Calculated properties

rutile germanium oxide (space group P42/mnm), point defect Na_i, at the chemical-potential limit giving the lowest formation energy, Δμ(Na) = -1.99 eV (elemental reference) | r²SCAN with HSE06 band edges + a hydrogenic model with r²SCAN's band mass (remark: a lower state may be missing; not checked against measurements) | defect formation energy at the valence band maximum (q = 0) 5.14 eV
bromellite (beryllia), point defect S_O, Δμ_i = 0 for all elements, relative to the elemental phases | HSE06 (remark: not checked against measurements) | defect formation energy at the valence band maximum (q = -2) 24.15 eV